Formula	Space group	Theory	Bulk modulus [GPa]	experiment
Nb2W3	Fmmm	PET-MAD-S 1.6 (machine-learned potential)	183	-
RuCoIrNiSi8	Pmm2	PET-OMat-S (machine-learned potential)	160	-
trigonal In3Al2GaAs3Sb3	P31m, #157	PET-OMat-S (machine-learned potential)	44	-
monoclinic ordered Sc0.5In0.5N	C2/m, #12	PBEsol	195	-
Sc3AlO6	R3	MACE-MPA-0 (machine-learned potential)	178	-
Al2GaNb3N8	Pm	SevenNet-l3i5 (machine-learned potential)	136	-
monoclinic Lu4S5O	C2, #5	PBEsol	86	-
cubic ordered Si0.75Ge0.25C	P-43m, #215	MACE-MPA-0+D3(BJ) (machine-learned potential)	211	-
tetragonal TaNSe	P4/nmm, #129	r²SCAN	189	-
orthorhombic ordered Mg0.75Zn0.25F2	Immm, #71	PET-MAD-S 1.6+D3(BJ) (machine-learned potential)	109	-
monoclinic SnGeSiN4	P2_1/m, #11	PET-OMat-S (machine-learned potential)	165	-
tetragonal ordered Hf0.5Zr0.5N	I4_1/amd, #141	PET-OMAD-S (machine-learned potential)	255	-
YScAlN3	P3m1	PET-MAD-S 1.6 (machine-learned potential)	189	-
monoclinic Pt2NiTe3	C2/m, #12	MACE-MPA-0 (machine-learned potential)	48	-
cubic aluminum phosphide	-	PBEsol	87	bulk modulus = 95 GPa
rhombohedral Mg2AsBr	R3m, #160	PBEsol	28	-
Cu5Al	C2/m	EAM (force field)	144	-
TaNbCl8	C2	LDA	25	-
tetragonal NiAgIn4	I422, #97	PBE	66	-
monoclinic Co2SbAsSe2	P2_1, #4	PET-OMat-S (machine-learned potential)	117	-
monoclinic SnBiSbTe4	C2/m, #12	PET-MAD-S 1.6 (machine-learned potential)	40	-
hexagonal TaMoC2	P-6m2, #187	SevenNet-l3i5 (machine-learned potential)	280	-
monoclinic Ta2WMo2	Cm, #8	PET-OMat-S (machine-learned potential)	234	-
trigonal Mg3Cd3Te5S	P31m, #157	PET-MAD-S 1.6+D3(BJ) (machine-learned potential)	42	-